Calculated properties

crystal, space group, case, functional, net spin on all the C atoms [electrons], net spin on all the Si atoms [electrons], net spin on all the Ti atoms [electrons]
4H-SiC, P63mc, "interstitial Ti, 4H polytype, charge +3, spin 1/2, about Cs symmetry", hybrid DFT (HSE06), 0.24, 0.12, 0.64